## bromine adatom on bromine-precovered molybdenum (321) (6.3 × 10¹⁴ preadsorbed atoms/cm²), supercell area of 1.11 nm²
rev-vdW-DF2 results
remark: this method missed its lab check on clean surfaces
adsorption energy (negative if bound): -3.30 eV
change in adsorption energy from the clean surface (positive if weaker): 0.94 eV

## O2 on an otherwise clean Re(0001) surface, adsorbed without dissociation, 0.95/nm²
r²SCAN+rVV10 results
remark: this method missed its lab check; at best metastable, as a reacted form is lower in r2SCAN+rVV10
adsorption energy (negative if bound): -1.07 eV

## N2O adsorbate on a substrate-free WSe2 monolayer, adsorbed without dissociation, 0.66/nm²
RPBE-D3//r²SCAN+rVV10 results
remark: not checked against measurements
adsorption energy (negative if bound): -0.19 eV

## SiH2Cl2 adsorbate on a bare (001)-oriented slab of β-Mo2N-structured tetragonal W2N, adsorbed without dissociation, 0.68/nm²
rev-vdW-DF2 results
remark: the same calculation in r2SCAN+rVV10 missed its lab check; the surface is metastable, as it has a lower form; at best metastable, as a reacted form is lower in r2SCAN+rVV10
adsorption energy (negative if bound): -0.89 eV

## SiMe2Cl2 adsorbed on bare monoclinic HfO2(-111), adsorbed without dissociation, 0.76/nm²
RPBE-D3//r²SCAN+rVV10 results
remark: not checked against measurements; at best metastable, as a reacted form is lower in r2SCAN+rVV10
adsorption energy (negative if bound): -0.61 eV

## CO adsorbed on Si-terminated tetragonal MoSi2(112) precovered with 9.7 CO per nm², 1.24 nm² cell
r²SCAN+rVV10//rev-vdW-DF2 results
remark: the same calculation in rev-vdW-DF2 missed its lab check on clean surfaces; the surface itself rearranges; the layer rearranges into a lower form than its reference; the layer has a lower arrangement that the search missed; may include a further rebuilding of the surface
adsorption energy (negative if bound): 0.16 eV
change in adsorption energy from the clean surface (positive if weaker): 0.88 eV

## adsorbed CH3 on Me-amd-precovered (2.5 nm⁻²) Ir(111), 1.61 nm² cell, Me-amd: N,N'-dimethylacetamidinate
optB88-vdW//rev-vdW-DF2 results
remark: the same calculation in rev-vdW-DF2 missed its lab check on clean surfaces
adsorption energy (negative if bound): -2.20 eV

## NH2 adsorbed on AlN(10-10), with one NH2 on each top Al and one H on each top N, adsorbed without dissociation, 1.08/nm²
r²SCAN+rVV10 results
remark: not checked against measurements
adsorption energy (negative if bound): -0.38 eV

## CH3OH adsorbed on Rh(211) precovered with 1.7 (EtCp) per nm², 1.78 nm² cell
rev-vdW-DF2 results
remark: this method missed its lab check on clean surfaces
adsorption energy (negative if bound): -0.76 eV

## AlH2(dmap) adsorbed on Al-terminated Ni2Al3(10-11), dmap: 1-dimethylamino-2-propoxide
r²SCAN+rVV10//rev-vdW-DF2 results
remark: the same calculation in rev-vdW-DF2 missed its lab check
adsorption energy (negative if bound): -2.91 eV
formation energy (against Al(s), CH4(g), H2O(g), NH3(g) and H2(g)): 1.38 eV

## OH adsorbed on bare WC(0001), ending in W, coverage 1.14 per nm², intact
r²SCAN+rVV10 results
remark: this method missed its lab check; at best metastable, as a reacted form is lower in r2SCAN+rVV10
adsorption energy (negative if bound): -4.87 eV

## atomic I adsorbed on Al/Rh-terminated RhAl(110) precovered with 6.9 Cl per nm², 1.01 nm² cell
optB88-vdW//rev-vdW-DF2 results
remark: the same calculation in rev-vdW-DF2 missed its lab check on clean surfaces
adsorption energy (negative if bound): -2.43 eV
change in adsorption energy from the clean surface (positive if weaker): 0.63 eV

## Al(CH3)2Cl/Al3Ti(110) (Al-terminated, Al precoverage 17.1 nm⁻²), supercell area of 1.4 nm²
RPBE//rev-vdW-DF2 results
remark: the same calculation in rev-vdW-DF2 missed its lab check on clean surfaces
adsorption energy (negative if bound): -0.20 eV

## CF2 adsorbed on Ge(111), with one Cl on each top Ge atom, coverage 0.80 per nm², intact
ωB97M-V//r²SCAN+rVV10 results
remark: not checked against measurements; at best metastable, as a reacted form is lower in r2SCAN+rVV10
adsorption energy (negative if bound): -0.12 eV

## RuCp2 adsorbed on Ru(0001) precovered with 10.1 O per nm², supercell area of 1.59 nm²
RPBE//rev-vdW-DF2 results
remark: the same calculation in rev-vdW-DF2 missed its lab check on clean surfaces
adsorption energy (negative if bound): 0.45 eV
change in adsorption energy from the clean surface (positive if weaker): -0.08 eV

## Hf(NMe2)4 adsorbed on GaN(10-10), with one F on each top Ga and one H on each top N, coverage 1.01 per nm², intact
r²SCAN+rVV10 results
remark: not checked against measurements; at best metastable, as a reacted form is lower in r2SCAN+rVV10
adsorption energy (negative if bound): -1.74 eV